crystal & system & method & force pulling the MoBr back (at 169.7 fs) [eV/Å] & force pulling the MoBr back (at 229.36 fs) [eV/Å] & force pulling the MoBr back (at 313.36 fs) [eV/Å] \\
\hline
(110) surface of molybdenum, initially bare, with 3.6 bromine atoms added per square nanometer & recoil ejection of MoBr from the surface, recoil of 9.744 eV along the outward normal given to the entire MoBr group with the ligands it shares with neighbours, 10 Mo–Mo and 2 Br–Mo surface bonds, Mo 2.07 Å beneath the top atom, cell area 0.84 nm², 0 K, one trajectory & r2SCAN molecular dynamics & 1.56 & 0.78 & 0.22 \\